Calculated properties

otherwise H-passivated Si(110) surface, reaction SiH4(g) → SiH3* + H* (dissociative adsorption; SiH3 goes to the Ge atom and H to the Si atom) at two bonded surface atoms (bare Si and bare Ge), surface cell area 1.25 nm²; transition-state theory on HSE06-D3(BJ)//r²SCAN+rVV10 (remark: r2SCAN+rVV10 missed its lab check on barriers); log10(k/s⁻¹) from the adsorbed state at 800 °C: 9.7; log10(k/s⁻¹) from the adsorbed state at 1000 °C: 10.1
Si(100)-(2×1), with one H on each dimer atom, etch step (*Si)SiBr3 → *SiBr + SiBr2(g) (SiBr2 leaving; once the site has reacted with 2 HBr), 1.18 nm² cell; transition-state theory on HSE06-D3(BJ)//r²SCAN+rVV10 (remark: r2SCAN+rVV10 missed its lab check on barriers; the products lie above the transition state; the saddle may be that of another motion); log₁₀ k at 25 °C (barrier crossing, k in s⁻¹): -11.1; log₁₀ k at 250 °C (barrier crossing, k in s⁻¹): -0.7; log₁₀ k at 600 °C (barrier crossing, k in s⁻¹): 4.9
α-cristobalite SiO2(101) with 4.9 NH2 per nm², etch step (*O)3Si(NH2) + HF(g) + NH3(g) → (*O)2SiF(NH2) + *OH + NH3(g) (HF breaking the Si-O back bond, with NH3 as the proton's relay), 1.63 nm² supercell; transition-state theory on RPBE//r²SCAN+rVV10 (remark: r2SCAN+rVV10 missed its lab check on barriers; the products lie above the transition state; the surface is metastable, as it has a lower form); log10(k/s⁻¹) for barrier crossing from the adsorbed state at 25 °C: -11.7; log10(k/s⁻¹) for barrier crossing from the adsorbed state at 250 °C: -1.7; log10(k/s⁻¹) for barrier crossing from the adsorbed state at 600 °C: 3.6
β-Si₃N₄(0001) terminated with 6.0 NH₂ and 6.0 NH groups per nm², reaction N-BCl2* + NH3 → N-BCl(NH2)* + HCl (co-reactant's ligand exchange; following N-H* + BCl3 → N-BCl2* + HCl; the grafted B is bonded to one NH of the surface), surface cell area 1.50 nm²; transition-state theory on ωB97M-V//r²SCAN+rVV10 with a CCSD(T) cluster correction (remark: r2SCAN+rVV10 missed its lab check on barriers; the products lie above the transition state); log10(k/s⁻¹) from the adsorbed state at 400 °C: 9.9